Task: estimate the r2SCAN result for MgPd2Ga (P4/mmm).
Answer: a-axis lattice constant 4.247 Å, lattice constant c 3.307 Å, ρ 8.542 g/cm^3 and mean nearest-neighbour (NN) spacing 2.691 Å

Task: estimate the N12 result for Ge2Sn4Se5Te (P3m1) (-1.5% biaxial strain in the (11-20) plane, other dimensions held).
Answer: theoretical band-gap energy 0.23 eV

Q: What does PET-MAD-S 1.6 (machine-learned potential) give for ordered In0.5Ga0.5Bi (Pmm2)?
A: The ΔHf is 0.09 eV per atom.

Q: What does r2SCAN give for PbSiO4 (P-421m)?
A: The cell volume per atom is 10.6 Å^3/atom.

Q: What does HSE06 give for HfPt2 (I4/mmm)?
A: The average DOS within approximately ±0.2 eV of the Fermi level is 0.417 states/eV per atom, the mean Fermi velocity ⟨vF⟩ is 5.401 10⁵ m/s, the Hill shear modulus is 57.99 GPa, the isotropic Young's modulus in the Voigt–Reuss–Hill (VRH) scheme is 159.0 GPa and the Poisson's ratio (Voigt–Reuss–Hill average) is 0.371.

Task: estimate the PET-OMat-S (machine-learned potential) result for ordered In0.25Ga0.75N (R3m) (remark: without LO-TO splitting).
Answer: top zone-centre optical mode 683 1/cm

Q: What does r2SCAN give for Ca2Sn3Al (Cm) (remark: without LO-TO splitting)?
A: The top zone-centre optical mode is 237 1/cm.

Q: What does r2SCAN+rVV10 give for K2NiF4-type Rb2MnF4 (remark: not the ground state)?
A: The cell volume per atom is 17.3 Å^3/atom.

Q: What does LDA give for Sc2AlHg (Fm-3m)?
A: The lowest ω_opt(Γ) (< 0 if imaginary) is 112.0 1/cm.

Task: estimate the r2SCAN+D3(BJ) result for InGa5P3Sb3 (P3m1) (-3% biaxial strain in the (11-20) plane, other dimensions held).
Answer: energy difference ΔE with respect to the unstrained lattice 24.12 meV atom⁻¹ and half-trace of the in-plane stress tensor (compression negative) -5.314 GPa

Task: estimate the PBEsol result for NaZnTeH (R-3m).
Answer: me* 0.30 m₀

Task: estimate the PET-OMat-S (machine-learned potential) result for Zr4Pd4Li3Ag (Imm2).
Answer: Debye temperature (elastic) 266.2 K

Q: What does HSE06 give for ordered Sn0.5Ge0.5As (I-42d)?
A: The cell volume per atom is 25.2 Å^3/atom.

Task: estimate the LDA (VWN) result for ordered MgS0.25Se0.75 (Pm-3m).
Answer: theoretical direct gap Eg,dir 1.776 eV

Task: estimate the MS-B86bl result for VInO3 (R-3).
Answer: hole eff. mass (directional harmonic avg.) 4.543 m₀ and maximum local spin moment 1.849 μB

Task: estimate the PBEsol result for Sr2IrPtCN (F222).
Answer: ΔHf -0.45 eV per atom